First-principles data

ZrAgSb (Pnma); HSE06; E_f: -0.40 eV per atom
Y3Pt2In3 (P-62m); GAM (remark: doubtful: it includes the strain energy of another functional's geometry); E_f: -0.61 eV per atom
SnS2 (Fd-3m); PBEsol+D3(BJ) (remark: doubtful: it includes the strain energy of another functional's geometry); E_f: -0.57 eV per atom; vs experiment: SnS2 (berndtite, P-3m1): formation enthalpy = -40 kcal/mol
Mg4ZnTe5 (R3m); vdW-DF2; E_f: -0.91 eV per atom
Y2O (P-3m1); SevenNet-l3i5 (machine-learned potential); E_f: -1.74 eV per atom
C22H12O4 (P-1); rVV10 (remark: doubtful: the cell isn't fully relaxed); E_f: -0.18 eV per atom
Mg2CdHg3O6 (C2/m); r²SCAN; E_f: -1.40 eV per atom
SnH7N3O3 (P21/c); r²SCAN (remark: doubtful: it includes the strain energy of another functional's geometry); E_f: -0.16 eV per atom
Mg2Y3Tl (P-3m1); SevenNet-l3i5 (machine-learned potential); E_f: -0.24 eV per atom
ScIrCo2 (P4/mmm); HSE06 (remark: doubtful: it includes the strain energy of another functional's geometry); E_f: 0.07 eV per atom
PdCo6Sn4 (P3m1); PBEsol; E_f: 0.01 eV per atom
MgSnZn2O4 (P2/m); PBEsol+D3(BJ) (remark: doubtful: it includes the strain energy of another functional's geometry); E_f: -1.54 eV per atom
Co9AgCu2 (P-1), P-1-ordered, unlike-pair fraction 67%; PBEsol; E_f: 0.21 eV per atom
Fe2Ni9Si (P4/mmm); HSE06; E_f: -0.31 eV per atom
LiBrF6 (R-3m); r²SCAN; E_f: -1.35 eV per atom
SnMoS4 (P2/m); rVV10; E_f: -0.54 eV per atom